{"compound": "tetragonal AgCIrY2", "space_group": "P4/mmm, no. 123", "method": "PET-OMat-S (machine-learned potential)", "Voigt–Reuss–Hill shear modulus [GPa]": 55.74, "polycrystalline Young's modulus (Hill) [GPa]": 143.6, "single-crystal elastic constant C11 [GPa]": 191.9, "single-crystal elastic constant C12 [GPa]": 35.02, "single-crystal elastic constant C13 [GPa]": 57.23, "single-crystal elastic constant C33 [GPa]": 398.3}
{"compound": "tetragonal CaIr2SiSn", "space_group": "I4mm, no. 107", "method": "r2SCAN meta-GGA", "crystal density [g/cm³]": 9.969, "mean distance to the closest neighbouring atom [Å]": 2.578, "unit cell dimension a [Å]": 4.198, "lattice parameter c [Å]": 10.80, "mean distance between the tin site and the 5 closest atoms [Å]": 2.657}
{"compound": "monoclinic HfS2Te2Zr", "space_group": "Cm, no. 8", "system": "ε_biax = -1% in the (100) plane", "method": "rVV10", "theoretical band gap Eg [eV]": 0.0}
{"compound": "cubic Ru2SiV", "space_group": "Fm-3m, no. 225", "method": "SevenNet-0 (machine-learned potential)", "remark": "not the ground state", "cell volume per atom [Å^3/atom]": 13}
{"compound": "tetragonal CrFeV4", "space_group": "P4/mmm, no. 123", "method": "HSEsol", "lowest Γ-point phonon frequency excluding acoustic modes (imaginary reported as negative) [cm⁻¹]": 123.8}
{"compound": "hexagonal RbICl2 (rubidium dichloroiodide)", "space_group": "P63/mmc, no. 194", "method": "PET-OMAD-S+D3(BJ) (machine-learned potential)", "cell volume per atom [Å^3/atom]": 43}
{"compound": "orthorhombic AgAsCaO4", "space_group": "Cmcm, no. 63", "method": "HSE06 hybrid DFT", "lowest Γ-point phonon frequency excluding acoustic modes (imaginary reported as negative) [cm⁻¹]": 40.66}
{"compound": "Cd4SeTe3", "space_group": "I-42m", "method": "DFT (PBEsol)", "remark": "without LO-TO splitting", "maximum zone-center phonon frequency (no LO-TO splitting) [cm⁻¹]": 173}
{"compound": "rhombohedral H6MnNa3", "space_group": "R-3, no. 148", "system": "-3.6% (11-20) biaxial strain, out-of-plane dimension fixed", "method": "HSE06 hybrid DFT", "net spin moment [μ_B/atom]": 0.2}
{"compound": "monoclinic Cu2Te3Zr", "space_group": "C2/m, no. 12", "system": "under 2 GPa pressure", "method": "r2SCAN meta-GGA", "unit cell dimension a [Å]": 20.24, "b lattice parameter [Å]": 4.043, "lattice parameter c [Å]": 7.237, "crystal density [g/cm³]": 6.816, "mean distance to the closest neighbouring atom [Å]": 2.609, "min. Zr–1NN distance [Å]": 2.759}
{"compound": "trigonal Ir2PdSi2", "space_group": "P-3m1, no. 164", "method": "r2SCAN meta-GGA", "theoretical band gap Eg [eV]": 0.0}
{"compound": "tetragonal Fe3MoSi2", "space_group": "P4/mmm, no. 123", "method": "HISS", "average DOS within approximately ±0.2 eV of the Fermi level [states/eV per atom]": 0.253}
{"compound": "trigonal Pt2SSe5Ta", "space_group": "P3m1, no. 156", "system": "under 1 GPa pressure", "method": "r2SCAN+D3(BJ)", "remark": "without LO-TO splitting", "maximum zone-center phonon frequency (no LO-TO splitting) [cm⁻¹]": 329}
{"compound": "tetragonal Ag2MgSe4Sn", "space_group": "I-42m, no. 121", "system": "ε_biax = +1% in the (100) plane", "method": "rMS-RPBEl", "E(ε) − E(0) [meV/atom]": 0.652, "direction-averaged in-plane stress σip (positive for tension) [GPa]": 0.376}
{"compound": "orthorhombic Sc2Se3 (scandium(III) selenide)", "space_group": "Fddd, no. 70", "method": "DFT-LDA", "remark": "doubtful: it includes the strain energy of another functional's geometry", "formation energy per atom [eV atom⁻¹]": -1.8}
{"compound": "trigonal CdHg4MgTe6", "space_group": "P3m1, no. 156", "method": "SevenNet-0 (machine-learned potential)", "Voigt–Reuss–Hill shear modulus [GPa]": 9.62, "polycrystalline Young's modulus (Hill) [GPa]": 26.36, "single-crystal elastic constant C11 [GPa]": 49.92, "single-crystal elastic constant C12 [GPa]": 27.72, "single-crystal elastic constant C13 [GPa]": 24.51, "single-crystal elastic constant C33 [GPa]": 51.75}
{"compound": "cubic AlCu7", "space_group": "Fm-3m, no. 225", "system": "lattice parameters set to Rh7Al values", "method": "r2SCAN meta-GGA", "lowest Γ-point phonon frequency excluding acoustic modes (imaginary reported as negative) [cm⁻¹]": 82.00}
{"compound": "tetragonal BrCdCl2Cs", "space_group": "P4/mmm, no. 123", "method": "r2SCAN meta-GGA", "average electronic part of the relative permittivity": 3.349, "n_avg (long-wavelength limit, mean over directions)": 1.830, "ne − no": 0.049}
{"compound": "monoclinic Cl4NaOTa", "space_group": "C2, no. 5", "method": "rVV10", "formation energy per atom [eV atom⁻¹]": -2.0}
{"compound": "rhombohedral Pt3Y2Zn", "space_group": "R-3m, no. 166", "method": "r2SCAN meta-GGA", "intrinsic resistivity at 300 K [μΩ·cm]": 25}
{"compound": "KGaSnS4", "space_group": "I-4", "system": "-0.75% biaxial strain in the (001) plane", "method": "rev-vdW-DF2", "E(ε) − E(0) [meV/atom]": 0.401, "direction-averaged in-plane stress σip (positive for tension) [GPa]": -0.303}
{"compound": "orthorhombic Pb3STe3Zn", "space_group": "Amm2, no. 38", "method": "DFT (PBEsol)", "bulk modulus B [GPa]": 36}
{"compound": "cubic InLi3", "space_group": "Fm-3m, no. 225", "system": "under 3 GPa pressure", "method": "HSE06 hybrid DFT", "remark": "without LO-TO splitting", "maximum zone-center phonon frequency (no LO-TO splitting) [cm⁻¹]": 393}
{"compound": "rhombohedral MgRh5", "space_group": "R32, no. 155", "system": "ε_biax = +2.4% in the (0001) plane", "method": "DFT (PBEsol)", "lowest Γ-point phonon frequency excluding acoustic modes (imaginary reported as negative) [cm⁻¹]": 90.00}
{"compound": "tetragonal As5BGa4", "space_group": "I-4m2, no. 119", "system": "[100] axis strained uniaxially by +1%", "method": "HSE06 hybrid DFT", "lattice parameter c [Å]": 27.83, "crystal density [g/cm³]": 5.250, "mean distance to the closest neighbouring atom [Å]": 2.369, "min. B–1NN distance [Å]": 2.229, "d_max from B to its first coordination shell [Å]": 2.245, "mean transverse normal strain [%]": -0.204}
{"compound": "white phosphorus", "space_group": "P-1, no. 2", "system": "under 0.5 GPa pressure", "method": "r2SCAN+D3(BJ)", "d_max from P to its first coordination shell [Å]": 2.195, "(V − V0)/V0 [%]": -4.281}
{"compound": "orthorhombic AuCsMgTe2", "space_group": "Cmme, no. 67", "method": "MACE-MPA-0 (machine-learned potential)", "cell volume per atom [Å^3/atom]": 38}
{"compound": "tetragonal KTe2Tl", "space_group": "I4/mcm, no. 140", "method": "DFT (PBEsol)", "Voigt–Reuss–Hill shear modulus [GPa]": 8.93, "polycrystalline Young's modulus (Hill) [GPa]": 23.08, "single-crystal elastic constant C11 [GPa]": 31.71, "single-crystal elastic constant C12 [GPa]": 13.26, "single-crystal elastic constant C13 [GPa]": 8.99, "single-crystal elastic constant C33 [GPa]": 41.44}
{"compound": "trigonal AgNi2Sn2", "space_group": "P3m1, no. 156", "method": "BLYP", "theoretical band gap Eg [eV]": 0.0}
{"compound": "orthorhombic Ga6PSb5", "space_group": "Pmm2, no. 25", "system": "lattice parameters set to In6PSb5 values", "method": "HSE06 hybrid DFT", "theoretical band gap Eg [eV]": 0.0}
{"compound": "tetragonal AgHg2InSe4", "space_group": "I-42m, no. 121", "system": "ε_biax = -1% in the (001) plane", "method": "DFT (PBEsol)", "theoretical band gap Eg [eV]": 0.0}
{"compound": "hexagonal TiS (titanium monosulfide)", "space_group": "P-6m2, no. 187", "method": "HSE06 hybrid DFT", "remark": "doubtful: it includes the strain energy of another functional's geometry", "formation energy per atom [eV atom⁻¹]": -1.6, "measured": "TiS (P63/mmc): formation enthalpy = -282.1 kJ/mol, or -1.462 eV/atom (298.15 K)"}